Simulation summary

[HSE06] SnTiS2Se2, 2D form (remark: doubtful: this k-mesh is coarse for a metal): work function Φ = 5.98 eV
[PBEsol] indium monotelluride, film, in (110) orientation,, thickness ~13 Å, Hg replacing the outermost In atoms: work function Φ = 4.58 eV
[vdW-DF2] titanium iron sulfide TiFeS2 [P-3m1], (10-10) face, 8.7 Å thick film (remark: doubtful): work function Φ = 4.79 eV
[LDA] GeBi2Te4 [R3m], 2D form, number of layers: 2 (remark: doubtful): work function Φ = 4.59 eV
[PBE] carbon, 2D form (remark: doubtful): work function Φ = 4.25 eV
[WC] Co2FeAl intermetallic [Fm-3m], (1 1 0) face, 4.0 Å thick film: work function Φ = 4.58 eV
[PBE] hafnium titanium silicide HfTiSi2 [Pmc2_1], (0 1 0) face, 10.3 Å thick film: work function Φ = 3.93 eV
[PBE] Pt3Al intermetallic [I4/mcm], (1 0 1) face, 6.7 Å thick film: work function Φ = 5.20 eV
[PW91] Ta2NbC3 [C2/m], (100) surface, 6.7 Å film: work function Φ = 3.25 eV
[PBEsol] molybdenum phosphide [P-6m2], (11-20) face, 9.6 Å thick film: work function Φ = 4.61 eV
[PBEsol] W5Mo [Cmmm], (010) surface, 4.5 Å film: work function Φ = 4.67 eV
[PBEsol] orthorhombic PtSi [Pnma], (010) surface, 7.2 Å film: work function Φ = 4.94 eV; vs measured: PtSi (Pnma): work function 5.4 eV (approximate mid-value of reported values)
[PBEsol] titanium chromium carbide TiCrC2 [R-3m], (10-10) face, 5.1 Å thick film (remark: doubtful): work function Φ = 4.23 eV
[PBEsol] VCr2O6 [P42/mnm], (001) surface, 12.8 Å film: work function Φ = 4.38 eV
[r2SCAN] TaNbC2 [P-6m2], (11-20) surface, 9.1 Å film: work function Φ = 3.92 eV
[WC] germanium [P6_3/mmc], (0001) face, 17.4 Å thick film: work function Φ = 4.14 eV; vs measured: Ge (Fd-3m): work function 4.73 eV (photoelectric)
[r2SCAN] inverse Heusler RuMn2Si, (1 1 0) face, 4.0 Å thick film: work function Φ = 4.36 eV
[PBEsol] AgCuIn4 intermetallic [I422], (1 0 0) face, 10.2 Å thick film: work function Φ = 4.06 eV
[PBEsol] tantalum niobium sulfide TaNb3S8, 2D form: work function Φ = 6.11 eV
[WC] fct iron platinum, (1 1 0) face, 7.6 Å thick film: work function Φ = 4.86 eV
[rev-vdW-DF2] rock-salt yttrium antimonide [Fm-3m], (1 1 0) face, 8.7 Å thick film: work function Φ = 4.12 eV
[r2SCAN] TiAu intermetallic, film, in (110) orientation,, thickness ~7 Å, Pt replacing the outermost Au atoms (remark: doubtful): work function Φ = 4.13 eV
[PBE] rhenium molybdenum tungsten sulfide ReMoW2S8, 2D form: work function Φ = 4.18 eV
[PBE] K [Im-3m], (111) surface, 12.0 Å film: work function Φ = 2.18 eV; vs measured: K (A2 (bcc), Im-3m): work function 2.25 eV (photoelectric)